First-principles data

HISS run on Cr-Ir compound CrIr (P4/mmm) finished: DOS near EF (about ±0.2 eV) = 0.450 states/eV per atom, avg. Fermi velocity vF = 7.385 10⁵ m/s